A15 Ta₃Au (space group #223), Ag incorporated on the Au sublattice (AgAu), site fraction 1/8 by r²SCAN+SOC → DOS within ~0.4 eV of E_F 1.024 states/eV per atom
rhombohedral Mn₄GeS₈ (space group #166), neutral N interstitial (Nᵢ), cell size N_atoms = 26 by r2SCAN → DOS within ~0.4 eV of E_F 0.299 states/eV per atom, spin polarization P close to the Fermi level 63.84 %, net spin magnetic moment per cell 27 μ_B, maximum site-projected spin moment 3.917 μ_B
triclinic Ti₂CoIn intermetallic (space group #2) by vdW-DF-C09 → DOS within ~0.4 eV of E_F 0.874 states/eV per atom
tetragonal TaV₂W₃ intermetallic (space group #123) by PBEsol → DOS within ~0.4 eV of E_F 0.800 states/eV per atom